Simulation summary

Within r2SCAN+D3(BJ), a two-dimensional crystal of SbAsI6 (space group No. 146) (1 ML) is found to have a ΔHf of -0.5 eV per atom.

When Sb2Te3 (rhombohedral, R-3m) is measured, the formation enthalpy is -56.5 kJ/mol (298 K). antimony(III) telluride (Sb2Te3) (space group No. 62) was studied in r2SCAN+rVV10 (remark: doubtful: it includes the strain energy of another functional's geometry), where its ΔHf equals -0.1 eV per atom.

Experiment gives Cu2Sb (P4/nmm) a formation enthalpy of -2.75 kcal/mol, or -0.0398 eV/atom. Cu2Sb (space group P4/nmm) was studied in LDA (remark: doubtful: it includes the strain energy of another functional's geometry), where its ΔHf equals 0.0 eV per atom.

Within LDA, PbGeTi2O6 (space group No. 107) (remark: doubtful: it relaxed to a cell whose proportions differ from the given one's by over 8%) is found to have a ΔHf of -2.6 eV per atom.